DFT-PBEsol gives a (10-11) slab of Ti-Ir compound TiIr3 (P63/mmc) (9.6 Å film) a density of states within about 0.2 eV of the Fermi level of 0.806 states/eV per atom.
PBEsol+SOC gives Fe6GaGe (iron gallium germanide) (Fm-3m) a density of states within about 0.4 eV of the Fermi level of 0.692 states/eV per atom, a largest spin moment on one atom of 2.280 μB and a largest orbital moment on one atom, in size of 0.061 μB.
v2-sregTM gives an Al dopant on a Ni site (site 2 of 2) in TiWNi2Si2 (titanium tungsten nickel silicide) (P21/m) (1 in 8) a density of states within about 0.4 eV of the Fermi level of 0.563 states/eV per atom.
MACE-MPA-0 (machine-learned potential) predicts that a C dopant on a S site in orthorhombic silicon(IV) sulfide (Ibam) (1 in 24) (remark: doubtful: it includes the strain energy of another functional's geometry) has a substitution energy of 4.62 eV.
MS-PBEl predicts that the (100) surface of Ta2Si (Pnma) (16.8 Å film) has a work function of 3.58 eV.
DFT-HSE06 gives a neutral Cl-on-Se antisite in Rb2SeCl6 (Fm-3m) (36-atom cell) a theoretical widest gap near the Fermi level of 0.944 eV, a theoretical gap between filled and empty levels of 0.798 eV, a net spin moment of the cell of 1 μB and a largest spin moment on one atom of 0.402 μB.
DFT-r2SCAN gives a (110) slab of Sc-Ru-Rh compound Sc5Ru4Rh (P4/mmm) (9.0 Å film) a density of states within about 0.2 eV of the Fermi level of 0.787 states/eV per atom.
mBEEF predicts that TiIrCoGe (titanium iridium cobalt germanide) (I-4m2) (remark: doubtful: it includes the strain energy of another functional's geometry) has a formation energy of -0.64 eV per atom.
DFT-r2SCAN gives ordered Mg0.8Zn0.2Se (I-4m2) a formation energy of -1.34 eV per atom.
DFT-PBEsol gives a Ta dopant on an In site in 2H-indium monoarsenide (4.17% Ta) (remark: doubtful: the moment doesn't fit the electron count, so bands are partly filled on this k-mesh) a net spin moment of the cell of 1.75 μB and a largest spin moment on one atom of 0.768 μB.
DFT-PBEsol predicts that the (11-20) surface of CoCuIn3 (P3m1) (8.8 Å film) has a surface energy of 1.04 J/m².
DFT-r2SCAN predicts that a neutral Sc vacancy in ScTiSnN (P-3m1) (32-atom cell, from the pure elements) has a formation energy of 3.26 eV.